| compound | symmetry | system | theory | volume [Å³ per atom] |
|---|---|---|---|---|
| cubic Nb₆AlSnC₂ | Fm-3m, No. 225 | - | SOGGA | 15.7 |
| trigonal Pb₅MgSe₃Te₃ | P3m1, No. 156 | under biaxial strain of -3% in the (11-20) plane | DFT (PBEsol) | 28.4 |
| monoclinic AgCd₂InSe₄ | Cm, No. 8 | - | r2SCAN meta-GGA | 28.5 |
| rhombohedral RuCoSi₄ | R-3m, No. 166 | - | r2SCAN meta-GGA | 13.7 |